Computed values

Within transition-state theory on r2SCAN+rVV10, bis(ethylcyclopentadienyl)ruthenium adsorbed on a full inhibitor layer of (tert-butyl)(dimethylamino)dimethylsilane (bound by SiMe2(tBu)(NMe2) + H* → SiC6H15* + C2H7N; 2.1 per nm²), less one molecule per cell, on amorphous SiO2 with 4.1 OH per nm² (1.45 nm² cell, gas at 10 Pa) (remark: not checked against measurements; one patch of a glass that a learned potential made; the slab has a lower form; with estimated vibrations) is found to have a log10 of the equilibrium fractional coverage by the intact molecule at 250 °C, ignoring reactions of -6.5. Bis(cyclopentadienyl)dihydridomolybdenum adsorbed on amorphous HfO$_{2}$ with 6.7 OH per 100 Å² of surface (1.19 nm² supercell, gas pressure 10 Pa) was studied in transition-state theory on optB88-vdW//r2SCAN+rVV10 (remark: not checked against measurements; one patch of a glass that a learned potential made), where its log10 of the equilibrium fractional coverage by the intact molecule at 250 °C, ignoring reactions equals -0.7. Bis(cyclopentadienyl)dimethylhafnium adsorbed on a full inhibitor layer of butanal (bound by butanal → C4H7O* + ½ H2; 3.8 per nm²), less one molecule per cell, on clean ruthenium (0001) surface (1.57 nm² supercell, gas pressure 10 Pa) was studied in transition-state theory on rev-vdW-DF2//r2SCAN+rVV10 (remark: not checked against measurements; the inhibitors move aside, over an unknown barrier; with estimated vibrations), where its log10 of the equilibrium fractional coverage by the intact molecule at 250 °C, ignoring reactions equals -7.3. Tetrakis(dimethylamido)hafnium adsorbed on a full inhibitor layer of 1-octanethiol (bound by OctSH → C8H17S* + ½ H2; 6.1 per nm²) on bare W(110) (1.48 nm² cell, gas at 10 Pa) was studied in transition-state theory on r2SCAN+rVV10 (remark: not checked against measurements; with estimated vibrations), where its log10 of the equilibrium fractional coverage by the intact molecule at 250 °C, ignoring reactions equals -11.2. Within transition-state theory on HSE06-D3(BJ)//r2SCAN+rVV10, tricarbonyl(cycloheptatriene)molybdenum adsorbed on model native oxide of W: a-WO$_{3}$, 4.1 OH nm⁻² (1.46 nm² supercell, gas pressure 10 Pa) (remark: not checked against measurements; one patch of a glass that a learned potential made) is found to have a log10 of the equilibrium fractional coverage by the intact molecule at 250 °C, ignoring reactions of -7.1. MoOCl4 adsorbed on a full inhibitor layer of 3-hexyne (bound by hexyne → C6H9* + ½ H2; 2.8 per nm²) on clean TiN(100) surface (1.78 nm² supercell, gas pressure 10 Pa) was studied in transition-state theory on optB88-vdW//r2SCAN+rVV10 (remark: not checked against measurements; the adsorbed precursor has a lower state, perhaps behind a barrier; the adsorbed precursor is ionized, so this holds only at about one per cell; with estimated vibrations), where its log10 of the equilibrium fractional coverage by the intact molecule at 400 °C, ignoring reactions equals 0.0. (cyclopentadienyl)indium adsorbed on a full inhibitor layer of (dimethylamino)trimethylsilane (bound by SiMe3(NMe2) + H* → SiC3H9* + C2H7N; 2.7 per nm²) on amorphous Al$_{2}$O$_{3}$ with 7.2 OH per 100 Å² of surface (1.11 nm² supercell, gas pressure 10 Pa) was studied in transition-state theory on r2SCAN+rVV10 (remark: not checked against measurements; one patch of a glass that a learned potential made; the slab has a lower form; with estimated vibrations), where its log10 of the equilibrium fractional coverage by the intact molecule at 250 °C, ignoring reactions equals -7.3. (1,3-cyclohexadiene)(p-cymene)ruthenium adsorbed on clean cobalt (0001) surface (1.47 nm² supercell, gas pressure 10 Pa) was studied in transition-state theory on optB88-vdW//r2SCAN+rVV10 (remark: not checked against measurements; a lower, reacted state exists), where its log10 of the equilibrium fractional coverage by the intact molecule at 250 °C, ignoring reactions equals -2.9. AlCl3 adsorbed on a full inhibitor layer of aniline (bound by aniline → C6H6N* + ½ H2; 2.6 per nm²), less one molecule per cell, on clean molybdenum (110) surface (1.54 nm² supercell, gas pressure 10 Pa) was studied in transition-state theory on rev-vdW-DF2//r2SCAN+rVV10 (remark: not checked against measurements; with estimated vibrations), where its log10 of the equilibrium fractional coverage by the intact molecule at 250 °C, ignoring reactions equals 0.0. Tricarbonyl(trimethylenemethane)ruthenium adsorbed on a full inhibitor layer of (dimethylamino)dimethyl(octyl)silane (bound by SiMe2(nOct)(NMe2) → SiC12H28N* + ½ H2; 1.3 per nm²) on bare Cu(111) (1.48 nm² cell, gas at 10 Pa) was studied in transition-state theory on r2SCAN+rVV10 (remark: not checked against measurements; with estimated vibrations), where its log10 of the equilibrium fractional coverage by the intact molecule at 250 °C, ignoring reactions equals -8.8. Within transition-state theory on optB88-vdW//r2SCAN+rVV10, tetrakis(dimethylamido)hafnium adsorbed on a full inhibitor layer of octylphosphonic acid (bound by OctPO3H2 + NH2* → PC8H18O3* + NH3; 4.3 per nm²), less one molecule per cell, on a-Si$_{3}$N$_{4}$ with 4.3 NH$_{2}$/nm² and 4.3 NH/nm² (1.16 nm² supercell, gas pressure 10 Pa) (remark: not checked against measurements; one patch of a glass that a learned potential made; the reference layer relaxed to a lower form; the slab has a lower form; with estimated vibrations) is found to have a log10 of the equilibrium fractional coverage by the intact molecule at 250 °C, ignoring reactions of -7.2. H2 adsorbed on Si(100)-(2×1), with one H on each dimer atom, carrying the product of Mo(cht)(CO)3 → Mo(cht)(CO)2* + CO (1.18 nm² supercell, gas pressure 10 Pa) was studied in transition-state theory on r2SCAN+rVV10 (remark: not checked against measurements), where its log10 of the equilibrium fractional coverage by the intact molecule at 250 °C, ignoring reactions equals -7.3. Tricarbonyl(trimethylenemethane)ruthenium adsorbed on a full inhibitor layer of (dimethylamino)trimethylsilane (bound by SiMe3(NMe2) + H* → SiC3H9* + C2H7N; 3.3 per nm²) on Si$_{0.5}$Ge$_{0.5}$(100) with Si–Ge dimers each carrying OH on the Si and H on the Ge, the OH alternating sides along the row (1.22 nm² supercell, gas pressure 10 Pa) was studied in transition-state theory on r2SCAN+rVV10 (remark: not checked against measurements; one random arrangement of the alloy; with estimated vibrations), where its log10 of the equilibrium fractional coverage by the intact molecule at 250 °C, ignoring reactions equals -9.8. Tetrakis(dimethylamido)zirconium adsorbed on a full inhibitor layer of butanethiol (bound by BuSH + OH* → C4H9S* + H2O; 3.0 per nm²) on hydroxylated monoclinic ZrO2(-111), with 4.5 bridging OH per nm² (1.33 nm² cell, gas at 10 Pa) was studied in transition-state theory on optB88-vdW//r2SCAN+rVV10 (remark: not checked against measurements; with estimated vibrations), where its log10 of the equilibrium fractional coverage by the intact molecule at 250 °C, ignoring reactions equals -11.6.